* reaction Rh(EtCp)(chd)(g) + 7 NH3(g) → Rh(s) + C6H6(g) + 7 HCN(g) + 25/2 H2(g), chd: 1,3-cyclohexadiene: rev-vdW-DF2 (remark: this method missed its lab check, putting depositions too far uphill) electronic energy of reaction 15.12 eV, reaction free energy at 200 °C with each gas at 1 bar 4.20 eV, reaction free energy at 300 °C with each gas at 1 bar 2.52 eV, reaction free energy at 400 °C with each gas at 1 bar 0.82 eV
* hydroxyl-terminated wurtzite ZnO(0001) with bridging OH at a surface density of 5.6 nm⁻², Si atom (bonded to 3 H and N, and to O of the surface; one of 2 alike) of intact adsorbed trisilylamine, adsorption density 0.92 nm⁻²: PBEsol ΔSCF on r2SCAN+rVV10 geometries (remark: its lab check passed, but had no case like this; the slab has an unscreened polarization field; the slab's own field lowers the top's lines by roughly 0.2 eV against the substrate's; at best metastable, as a reacted form is lower; a bond of the surface opens) Si 2p3/2 core-level binding energy (CLBE, from the surface's pre-adsorption vacuum level, aligned to one measured peak) 104.28 eV
* a-Hf0.5Zr0.5O2/a-SiO2 interface with a nearby oxygen vacancy, 1.2 Å into the amorphous Hf0.5Zr0.5O2 from interface 1, total charge +2, reaction: H in the O vacancy + H on a nearby anion → the vacancy + H2: DFT (r2SCAN) (remark: one path at one site in one model; may include a change elsewhere in the stack; not checked against measurements) energy barrier from the initial state to the transition state 1.14 eV, activation energy of the reverse reaction 0.99 eV, EFS − EIS 0.16 eV
* an extra Sn atom in amorphous ZrO2, charge +4, mean over cells: r2SCAN+rVV10 on r2SCAN geometries (remark: not checked against measurements; a learned potential made the glass; a saddle is unconfirmed; a lower path may be missing) barrier to diffuse 10 Å from its lowest-energy site 4.63 eV
* bilayer of WSiGeN4 (N-Ge-N-W-N-Si-N from the bottom) on WSiGeN4 (N-Si-N-W-N-Ge-N from the bottom) sliding from AbBcBbA BcCaCcB to AbBcBbA CaAbAaC stacking, stacking listed bottom to top, anions in uppercase: DFT (LDA) (remark: not checked against measurements) shear domain wall energy (Frenkel-Kontorova model) 1.524 eV/nm, tensile-type domain boundary energy (Frenkel-Kontorova) 2.580 eV/nm, tensile DW width (FK model) 12.23 nm
* cubic Al3InAs4 (P-43m), gadolinium at the indium position (GdIn), alloy with ordered site occupancies: DFT (r2SCAN) Bader charge of the Gd atom in charge state 0 1.69 e
* Ge dangling bond (backed by two Si and one Ge) with added OH near the interface of SiO2 on relaxed Si0.5Ge0.5(001), within Si0.5Ge0.5, 1.4 Å from interface no. 1: HISS (remark: one site in one model; the site was built around H, so may be tight; a lower structure may be missing; its depth differs with its charge; not checked against measurements) energy of the passivation reaction with O2 and H2 molecules as atom reservoirs, Fermi level at the mid-gap of Si0.5Ge0.5, exothermic < 0 -3.27 eV, defect passivation reaction energy from H2O evolving 1/2 H2, exothermic negative, EF at midgap of Si0.5Ge0.5 -0.51 eV
* amorphous In-Zn-O with In:Zn = 2:1, Zn atom (bonded to 4 O; 3.99 Å from the defect) at an O vacancy (charge 0; the missing O was bonded to 2 In and 1 Zn; nearest metals In at 1.5 Å, In at 1.9 Å, Zn at 2.1 Å, Zn at 3.6 Å and In at 3.6 Å): HSE06 on r2SCAN geometries (remark: such values missed their lab check; a learned potential made the glass; includes a lasting rearrangement of the glass) electric quadrupole interaction constant C_Q(⁶⁷Zn) 33.0 MHz